* amorphous Si3N4 with 4.3 NH2 and 4.3 NH per nm², reaction Ru(tmm)(CO)3 → Ru(tmm)(CO)2* + CO (Ru(tmm)(CO)3 = tricarbonyl(trimethylenemethane)ruthenium) at a full inhibitor layer of trichloro(propyl)silane (bound by Si(nPr)Cl3 + H* → SiC3H7Cl2* + HCl; 2.6 per nm²), less one molecule per cell,, 1.16 nm² cell: r2SCAN+rVV10 (remark: an unconfirmed saddle; one patch of a glass that a learned potential made; the slab has a lower form) reacting Ru–N bond distance at the saddle point 3.55 Å, reacting Ru–C bond distance at the saddle point 3.31 Å
* amorphous SiO2 with 4.1 OH per nm², reaction [C4H12NSi]* + Ru(chd)(CO)3 → [C4H12NSi]Ru(chd)(CO)2* + CO (Ru(chd)(CO)3 = tricarbonyl(1,3-cyclohexadiene)ruthenium) at a full inhibitor layer of bis(dimethylamino)dimethylsilane (bound by SiMe2(NMe2)2 + H* → SiC4H12N* + C2H7N; 2.1 per nm²), 1.45 nm² cell: r2SCAN+rVV10 (remark: an unconfirmed saddle; one patch of a glass that a learned potential made; the slab has a lower form) reacting Ru–N bond distance at the saddle point 2.91 Å, reacting Ru–C bond distance at the saddle point 2.90 Å
* Cu2O(100) slab with 5.6 bridge-bonded OH per nm² (native Cu oxide model), reaction [C4H12NSi]* + Ru(tmm)(CO)3 → [C4H12NSi]Ru(tmm)(CO)2* + CO (Ru(tmm)(CO)3 = tricarbonyl(trimethylenemethane)ruthenium) at a full inhibitor layer of bis(dimethylamino)dimethylsilane (bound by SiMe2(NMe2)2 + H* → SiC4H12N* + C2H7N; 1.4 per nm²), less one molecule per cell,, surface cell area 1.43 nm²: r2SCAN+rVV10 (remark: an unconfirmed saddle) reacting Ru–N bond distance at the saddle point 2.90 Å, reacting Ru–C bond distance at the saddle point 2.67 Å
* bare Ru(0001), reaction Ru(EtCp)(NC4H4) → Ru(EtCp)* + NC4H4* (Ru(EtCp)(NC4H4) = (ethylcyclopentadienyl)(pyrrolyl)ruthenium) at a full inhibitor layer of acetylacetone (enol) (bound by Hacac → C5H7O2* + ½ H2; 2.5 per nm²), less one molecule per cell,, 1.57 nm² cell: r2SCAN+rVV10 (remark: the inhibitors move aside, over an unknown barrier) reacting Ru–N bond distance at the saddle point 3.11 Å, d(Ru–C)_TS, shortest of 5 reacting pairs 2.92 Å, transition-state Ru···C separation, maximum of 5 reacting pairs 4.38 Å, reacting Ru–Ru distance in the transition state 2.76 Å